Calculated properties

| compound | space group | functional | remark | highest-frequency Γ mode without LO–TO splitting [cm^-1] |
|---|---|---|---|---|
| hexagonal YNbN2 | P63/mmc, #194 | HISS | without LO-TO splitting | 719 |